First-principles data

r2SCAN on HSE06 geometries predicts that a N–Na defect pair (N_O–Na_Mg) in magnesium oxide (MgO) (charge -1, spin 1/2, about C4v symmetry, nucleus: Mg with 5 O at 2.09 to 2.14 Å and 1 N at 2.12 Å, 2.12 Å from the atom with the most spin, mean of 4 alike) has a quadrupole coupling eQVzz/h of ²⁵Mg of -5.71 MHz and a net spin on the atom (in its Voronoi cell) of -0.003 electrons.